clean Mo(110), intact adsorbed hexafluorobutadiene, at a coverage of 0.89/nm² by r2SCAN on r2SCAN+rVV10 geometries (remark: at best metastable, as a reacted form is lower) => WF after adsorption 5.09 eV
clean Ru(0001), intact adsorbed CF3, at a coverage of 0.99/nm² by r2SCAN on r2SCAN+rVV10 geometries => WF after adsorption 5.27 eV